Simulation summary

| Crystal | Space group | Case | Functional | Remark | Result | experiment |
|---|---|---|---|---|---|---|
| Ge1 Lu1 Si1 | #63 | - | PBEsol | - | enthalpy of formation -0.62 eV/atom | - |
| As2 F2 Fe1 O8 V1 | #2 | - | r2SCAN | - | net magnetic moment μ 0.36 μB per atom | - |
| ordered Mg0.5Zn0.5LaSn | #71 | - | optB86b-vdW | - | density of states within about 0.2 eV of the Fermi energy 0.506 states/eV per atom | - |
| Bi1 F6 Sr1 | #166 | at p = 8 GPa | LDA | - | density of states within about 0.2 eV of the Fermi energy 0.330 states/eV per atom | - |
| γ′-Ni3Al | - | uniaxial [111] strain of -1.6% | HSE06 | - | net magnetic moment μ 0.30 μB per atom | unstrained Ni3Al (L12, Pm-3m): saturation moment per atom = 0.0575 μB |
| ordered InTe0.5Se0.5 | #186 | - | PET-MAD-S 1.6+D3(BJ) (machine-learned potential) | - | elastic constant C44 8.36 GPa; Poisson's ratio (Hill) 0.276 | - |
| Ga5 Ni2 Rh1 Ru2 | #166 | - | OFR2 | - | mean atomic volume 12.8 A^3/atom | - |
| Co3 Ni2 Pt1 | #141 | under biaxial strain of +2.4% in the (001) plane | PBEsol | - | out-of-plane strain ε⊥ for the (001) orientation -2.833 % | - |
| K1 Se2 Sm1 | #166 | uniaxial [11-20] strain of +1% | PBEsol | - | c 22.41 angstrom; ρ_calc 4.855 g/cc; average nearest-neighbour interatomic distance 3.008 angstrom; shortest K nearest-neighbour distance 3.301 angstrom; first-shell K bond distance (max.) 3.308 angstrom; average Poisson strain -0.322 % | - |
| Al5 Co6 Si1 | #65 | - | SevenNet-l3i5 (machine-learned potential) | - | K0 185 GPa | - |
| Fe3Pt2Ni3 | P-4m2 | - | SevenNet-l3i5 (machine-learned potential) | - | elastic constant C44 71.43 GPa; Poisson's ratio (Hill) 0.371; vL (polycrystal) 4.467 km/s; polycrystalline shear wave velocity 2.024 km/s; θD from elastic constants 294.3 K | - |
| Al1 Au2 Pd3 | #65 | - | rMS-RPBEl | doubtful: it includes the strain energy of another functional's geometry | enthalpy of formation -0.49 eV/atom | - |
| Co1 Ir1 Lu2 | #123 | - | PBEsol | - | density of states within about 0.2 eV of the Fermi energy 0.409 states/eV per atom; average vF 4.693 10⁵ m/s; spin polarization near the Fermi level 28.23 %; maximum site-projected spin moment 0.545 μ_B | - |
| Mg2Hg3ZnS6 | P3m1 | - | r2SCAN | - | mean atomic volume 23.9 A^3/atom | - |
| Cr4Zn2CS | P-3m1 | - | r2SCAN | not the ground state; doubtful: it relaxed to a cell whose proportions differ from the given one's by over 8% | K0 91 GPa | - |
| ordered Mg0.5Hg0.5PbAs2 | #82 | - | optB86b-vdW | doubtful: it includes the strain energy of another functional's geometry | enthalpy of formation 0.04 eV/atom | - |
| Cu6 Sn1 | #166 | - | HISS+SOC | - | mean atomic volume 13.3 A^3/atom | - |
| Mo1 Nb3 Se2 Te6 | #156 | uniaxial [1-100] strain of -0.5% | rev-vdW-DF2 | - | density of states within about 0.4 eV of the Fermi energy 0.686 states/eV per atom; total energy per atom referenced to zero strain 0.217 meV atom⁻¹; stress along the uniaxial loading direction (positive for tension) -0.414 GPa | - |
| Cd1 Cs2 S2 | #72 | - | SevenNet-0+D3(BJ) (machine-learned potential) | - | mean atomic volume 34.1 A^3/atom | - |
| Co5 Mn3 Pt2 | #156 | - | PBEsol | doubtful: the run may have ended in a false, metastable or unconverged electronic or spin state | density of states within about 0.2 eV of the Fermi energy 1.476 states/eV per atom; spin polarization near the Fermi level -0.60 %; maximum site-projected spin moment 1.557 μ_B | - |
| CuHf | Pm-3m | - | PBEsol | - | K0 142 GPa | - |
| Al2 O1 Sr6 | #225 | - | MACE-MPA-0 (machine-learned potential) | without LO-TO splitting | highest Γ-point phonon frequency 217 cm^-1 | - |
| Al3 La2 Zn5 | #115 | - | LDA | doubtful | density of states within about 0.2 eV of the Fermi energy 0.401 states/eV per atom | - |
| h-BN | - | uniaxial [1-100] strain of +0.5% | rev-vdW-DF2 | - | total energy per atom referenced to zero strain 0.545 meV atom⁻¹; stress along the uniaxial loading direction (positive for tension) 4.144 GPa | - |
| Au1 Sb2 U1 | #129 | - | BEEF-vdW | not the ground state | mean atomic volume 24.7 A^3/atom | - |
| Mo3 Ti4 | #12 | under biaxial strain of +1.5% in the (100) plane | r2SCAN | doubtful: the average over energy may be far from the value at the Fermi level itself, and can even change the other way | density of states within about 0.2 eV of the Fermi energy 1.258 states/eV per atom | - |
| Co2 Cr1 Sn1 | #225 | - | r2SCAN | - | enthalpy of formation 0.03 eV/atom | - |
| alpha-BeO | - | - | r2SCAN | - | directional harmonic mean hole mass ⟨1/mh*⟩⁻¹ 0.994 mₑ | - |
| V2CrS4Se2 | P3m1 | - | r2SCAN+rVV10 | - | density of states within about 0.2 eV of the Fermi energy 0.342 states/eV per atom; spin polarization near the Fermi level 24.39 %; maximum site-projected spin moment 2.465 μ_B | - |
| PdGeS2Se | C2/m | -0.75% biaxial strain in the (010) plane | HSE06 | - | calculated lowest direct bandgap 2.224 eV | - |
| Al1 Co2 Rh2 Ti2 Zn1 | #99 | - | PBEsol | - | density of states within about 0.4 eV of the Fermi energy 0.472 states/eV per atom; spin polarization near the Fermi level 14.94 %; maximum site-projected spin moment 0.491 μ_B; energy per atom referenced to the P-4m2 atomic arrangement -21.72 meV atom⁻¹ | - |
| Hf1 K2 Se4 Sn1 | #10 | P2/m-ordered, unlike-pair fraction 46% | PET-OMat-S (machine-learned potential) | - | mean atomic volume 28.9 A^3/atom | - |